SrAsH (P2$_1$/m), (010) biaxial strain, ε = -0.8%
functional: HSE06
remark: without LO-TO splitting
maximum zone-center phonon frequency (no LO-TO splitting): 2001 cm^-1